Computed values

Within DFT-r2SCAN, terbium nickel arsenide (Tb2NiAs2) (No. 194) is found to have an interband part of Im ε(ω) at a photon energy of 3 eV of 10 and an interband part of Im ε(ω) at a photon energy of 5 eV of 9.6.